DFT results

compound & system & functional & remark & segregation energy from a substitutional site in bulk IrAl (negative if bound) [eV] \\
\hline
Zn substituting for Ir at the Σ5 (310)[001] symmetric tilt grain boundary in IrAl with the CsCl structure & Ir substitutional site, 2.1 Å off the boundary plane, 1 solute/0.85 nm² & r²SCAN & not checked against measurements & -0.23 \\